* Cr2MoPt3Rh6 [C2/m, monoclinic]: DFT (PBEsol) total magnetic moment per atom 0.35 μB per atom
* Cd5PbSSe5 [R3]: HSE06 hybrid DFT lowest optical-branch frequency at the BZ center (negative for an imaginary mode) 29.62 cm^-1
* ordered CdSe0.6Te0.4 [Imm2, orthorhombic], (010) biaxial strain, ε = +0.8%: DFT (PBEsol) energy relative to the unstrained structure 0.877 meV atom⁻¹, average in-plane normal stress (+ tensile, − compressive) 0.578 GPa
* CuNiGe3O8 [Cm], -1.5% biaxial strain in the (100) plane: HSE06 hybrid DFT (remark: doubtful: two programs disagree under PBEsol) energy relative to the unstrained structure 6.706 meV atom⁻¹
* AlCl6Cr [R-3, rhombohedral]: PBEsol+U+SOC electron effective mass m* 2.29 m_0
* titanium(III) nitride (TiN) [Pm-3m, cubic]: PBEsol+DMFT largest paramagnetic-state d-shell local moment at long times 0.127 μ_B, largest instantaneous d-shell moment m_inst 1.438 μ_B, quasiparticle mass enhancement factor m*/m_b 1.136
* PtS3Se3Sn2 [Cm, monoclinic], under 2 GPa: DD-RSH-CAM calculated minimum direct band gap 1.794 eV
* In2GaN3 [P-3m1]: DFT-LDA cell volume per atom 11.2 Å^3/atom
* orthorhombic tridymite (silicon(IV) oxide) [C222_1, orthorhombic], (100) biaxial strain, ε = +1%: HSE06 hybrid DFT distance from silicon to the furthest atom in its first coordination sphere 1.611 Å, out-of-plane strain normal to (100) 0.566 %
* HfPt2Sr [Cmmm, orthorhombic]: HSE06 hybrid DFT calculated energy gap 0.00 eV
* ruthenium tetraphosphide (RuP4) [C222_1, orthorhombic]: LDA+U lowest optical-branch frequency at the BZ center (negative for an imaginary mode) 148.4 cm^-1
* LaNi2Sb2Sr [P-3m1, trigonal]: SevenNet-l3i5 (machine-learned potential) incompressibility 68 GPa
* ordered AgGaSe0.5S0.5Te [P1, triclinic]: HSE06 hybrid DFT (remark: without LO-TO splitting) maximum zone-center phonon frequency (no LO-TO splitting) 325 cm^-1
* AlO2Pd [P6_3/mmc, hexagonal]: r2SCAN meta-GGA DOS within ~0.2 eV of E_F 0.110 states/eV per atom
* cubic perovskite potassium metatantalate, uniaxial [110] strain of +1%: DFT (PBEsol) lowest optical-branch frequency at the BZ center (negative for an imaginary mode) 48.88 cm^-1
* Mg2P2Sr [P-3m1, trigonal], uniaxial [0001] strain of +2.4%: r2SCAN meta-GGA lowest optical-branch frequency at the BZ center (negative for an imaginary mode) 121.2 cm^-1, orientation-averaged phonon thermal conductivity at 300 K 6.732 W/(m·K), κ_ph(300 K) perpendicular to the c axis 7.519 W/(m·K), lattice thermal conductivity in the c direction at 300 K 5.159 W/(m·K), isotopically pure lattice thermal conductivity κ_pure at 300 K, averaged over x, y and z 6.835 W/(m·K)
* GaMoNbSc [P4mm, tetragonal]: HSE06 hybrid DFT calculated energy gap 0.00 eV
* Al3As4B3Sb2 [P3m1, trigonal], +1.5% biaxial strain in (0001), no Poisson relaxation: SevenNet-l3i5+D3(BJ) (machine-learned potential) energy relative to the unstrained structure 3.975 meV atom⁻¹, average in-plane normal stress (+ tensile, − compressive) 2.158 GPa
* Cd5Pt [Cmmm, orthorhombic]: r2SCAN meta-GGA (remark: without LO-TO splitting) maximum zone-center phonon frequency (no LO-TO splitting) 146 cm^-1
* ordered AlP0.5As0.5 [P2_1/m, monoclinic]: PET-OMAD-S (machine-learned potential) incompressibility 67 GPa
* Co4Cu3Ge2 [P-3m1, trigonal]: HSE06 hybrid DFT DOS within ~0.2 eV of E_F 0.272 states/eV per atom, spin polarization near the Fermi level -22.47 %, maximum spin magnetic moment on a single atom 1.965 μ_B
* ordered In0.75Ga0.25Sb0.25As0.75 [Amm2, orthorhombic]: DFT-LDA lowest optical-branch frequency at the BZ center (negative for an imaginary mode) 41.06 cm^-1
* ScSi2Ti2 [P4/mbm, tetragonal]: DFT (PBEsol) incompressibility 130 GPa
* alpha-IrV [Cmmm, orthorhombic], uniaxial [100] strain of -1.5%, laterally clamped: r2SCAN meta-GGA DOS within ~0.2 eV of E_F 0.469 states/eV per atom, average band velocity magnitude at E_F 3.232 10⁵ m/s, energy relative to the unstrained structure 4.716 meV atom⁻¹, uniaxial stress (tension positive) -7.726 GPa
* CsLiSnBr6 [P312]: DFT (PBEsol) average electronic part of the relative permittivity 3.199, mean long-wavelength refractive index 1.788
* HfSe2Te2W [P3m1, trigonal]: HSE06 hybrid DFT calculated energy gap 0.00 eV
* CoHfNiSi3 [R3m, rhombohedral], (0001) biaxial strain, ε = +0.5%: DFT-LDA DOS within ~0.2 eV of E_F 0.364 states/eV per atom, energy relative to the unstrained structure 0.517 meV atom⁻¹, average in-plane normal stress (+ tensile, − compressive) 1.346 GPa
* CHf2N3Ti2 [P3m1, trigonal]: HISS DOS within ~0.2 eV of E_F 0.216 states/eV per atom
* Al3AsBi3In [Amm2, orthorhombic], same cell size and shape as InAl3AsSb3: DFT (PBEsol) (remark: without LO-TO splitting) maximum zone-center phonon frequency (no LO-TO splitting) 342 cm^-1
* O6Os2Sr [P-31m, trigonal]: DFT (PBEsol) Hill shear modulus 35.59 GPa, E_VRH 95.43 GPa, elastic stiffness coefficient c11 208.8 GPa, elastic stiffness coefficient c12 139.7 GPa, elastic stiffness coefficient c13 63.84 GPa, elastic stiffness coefficient c33 88.84 GPa
* ordered Mg0.75Hg0.25S [P-43m, cubic], (110) biaxial strain, ε = +2%: vdW-DF-cx energy relative to the unstrained structure 5.213 meV atom⁻¹, average in-plane normal stress (+ tensile, − compressive) 1.756 GPa
* NbTe2Br2 [P-1], +4.5% biaxial strain in the (001) plane, other dimensions held: M06-HF calculated minimum direct band gap 6.124 eV